monoclinic scandium indium aluminum nitride (ScInAl4N6) (Cm), (010) biaxial strain, ε = -1.5%
functional: PBEsol
longest distance from N to its first shell of neighbours: 2.183 Å
strain normal to the (010) plane: 1.321 %

tetragonal gallium aluminum antimonide (GaAl2Sb3) (I-4m2)
functional: PBEsol
theoretical band gap: 0.68 eV

orthorhombic tungsten vanadium oxide (WV3O8) (Cmmm)
functional: optB88-vdW+U
net moment: 0.42 μB per atom

orthorhombic barium palladium oxide (Ba2PdO3) (Immm)
functional: LDA
density of states within about 0.2 eV of the Fermi level: 0.158 states/eV per atom

tetragonal zirconium oxide
functional: PBE
elastic constant C33: 253.0 GPa
elastic constant C44: 9.24 GPa
Poisson's ratio (Hill average): 0.368
longitudinal speed of sound in a polycrystal: 6.212 km/s
transverse speed of sound in a polycrystal: 2.842 km/s
elastic Debye temperature: 423.1 K
experimental value: Poisson's ratio 0.31 (tetragonal, TZP ceramic); ZrO2 (phase not stated): longitudinal speed of sound 7020 m/s (ceramic, sample density 5.70 g/cm3), transverse speed of sound 3660 m/s (ceramic, sample density 5.70 g/cm3)

InAlO3 (R32), +2.25% uniaxial strain along [0001], other dimensions held
functional: PBEsol
lowest optical phonon at the zone centre (negative if imaginary): 148.1 cm⁻¹
mean electronic relative permittivity: 4.169
long-wavelength refractive index (mean over directions): 2.042
birefringence (extraordinary less ordinary index): -0.067

CdZnTe2 (R3m)
functional: vdW-DF-cx+U
theoretical smallest direct gap: 0.838 eV

Si2GeN4 (P1), +0.5% uniaxial strain along [010]
functional: GFN1-xTB (tight binding)
energy relative to the unstrained cell: 0.187 meV/atom
uniaxial stress, positive in tension: 1.004 GPa